Q: What does rev-vdW-DF2 give for Ru substituting for one Al atom in the outermost atomic layer of Al-terminated NiAl(100)?
A: The z(Ru) − z(top atoms of clean surface) is 0.08 angstrom, the Ru displacement from the ideal lattice site is 0.08 angstrom, the nearest Ru–Al separation is 2.61 angstrom, the nearest Ru–Ni separation is 2.65 angstrom, the q$_{Bader}$(Ru) is -1.24 e and the greatest distance moved by a host atom is 0.28 angstrom.